adlayer of AlF on Al-terminated γ-TiAl(110), simulation cell of 1.37 nm² in the surface plane | rev-vdW-DF2 (remark: not checked against measurements; lies above a mixture of thinner and denser layers in rev-vdW-DF2) | average binding energy per adsorbate at 6.6 per nm², with negative meaning bound -2.03 eV
adsorbed NO on the Si-terminated (112) surface of tetragonal MoSi₂, simulation cell of 1.24 nm² in the surface plane | optB88-vdW//rev-vdW-DF2 (remark: not checked against measurements; the surface itself rearranges; at best metastable in rev-vdW-DF2; a forced packing, past saturation) | average binding energy per adsorbate at 10.5 per nm², with negative meaning bound -2.29 eV
C₆H₆ adlayer on Si-terminated Mo₃Si(110), simulation cell of 1.35 nm² in the surface plane | r2SCAN+rVV10//rev-vdW-DF2 (remark: not checked against measurements) | average binding energy per adsorbate at 0.7 per nm², with negative meaning bound -0.58 eV | average binding energy per adsorbate at 1.5 per nm², with negative meaning bound -0.58 eV | average binding energy per adsorbate at 2.2 per nm², with negative meaning bound -0.59 eV | average binding energy per adsorbate at 3.0 per nm², with negative meaning bound -0.59 eV
C₆H₆ adsorbed on Ru(101̄5), simulation cell of 1.69 nm² in the surface plane | r2SCAN+rVV10//rev-vdW-DF2 (remark: not checked against measurements; a forced packing, past saturation) | average binding energy per adsorbate at 3.0 per nm², with negative meaning bound -1.95 eV
NO/θ-CuAl₂(001), Al-terminated surface, simulation cell of 1.46 nm² in the surface plane | rev-vdW-DF2 (remark: not checked against measurements; at best metastable in rev-vdW-DF2) | average binding energy per adsorbate at 0.7 per nm², with negative meaning bound -3.35 eV
NO/IrSi(011), Si-terminated (axes b < a < c), simulation cell of 1.57 nm² in the surface plane | optB88-vdW//rev-vdW-DF2 (remark: not checked against measurements) | average binding energy per adsorbate at 0.6 per nm², with negative meaning bound -1.49 eV | average binding energy per adsorbate at 2.5 per nm², with negative meaning bound -1.63 eV | average binding energy per adsorbate at 3.8 per nm², with negative meaning bound -1.66 eV
C₆H₆ adsorbed on Mo(111), simulation cell of 1.55 nm² in the surface plane | RPBE//rev-vdW-DF2 (remark: not checked against measurements; a forced packing, past saturation) | average binding energy per adsorbate at 3.2 per nm², with negative meaning bound 0.56 eV
adlayer of cod on Si-terminated PtSi(011) (axes b < a < c), 1.58 nm² cell, cod: 1,5-cyclooctadiene | optB88-vdW//rev-vdW-DF2 (remark: not checked against measurements) | average binding energy per adsorbate at 0.6 per nm², with negative meaning bound -1.96 eV | average binding energy per adsorbate at 1.9 per nm², with negative meaning bound -2.05 eV | average binding energy per adsorbate at 2.5 per nm², with negative meaning bound -2.10 eV | average binding energy per adsorbate at 3.2 per nm², with negative meaning bound -1.71 eV